According to PET-OMAD-S (machine-learned potential), In4B2AsP5 (Cm) has a cell volume per atom of 20.3 Å³ per atom.

At the GGA-PBE level, tetragonal CrNbP$_{2}$W$_{2}$ (P4mm, tetragonal) shows an average DOS within approximately ±0.2 eV of the Fermi level of 0.540 states/eV per atom, a Voigt–Reuss–Hill shear modulus of 122.7 GPa, a Hill-averaged Young's modulus of 301.5 GPa, a C$_{11}$ of 368.3 GPa, a C$_{12}$ of 118.7 GPa and a C$_{13}$ of 87.66 GPa.

According to HSEsol, a (11$\bar{2}$0) slab of ordered GaP$_{0.5}$Sb$_{0.5}$ (roughly 8 Å in thickness, outermost Sb sites occupied by Bi) has an IP of 5.03 eV.

According to HSE03, monoclinic ordered AgAsS$_{1.5}$Se$_{1.5}$ (Cm, monoclinic) has a calculated band gap of 0.83 eV.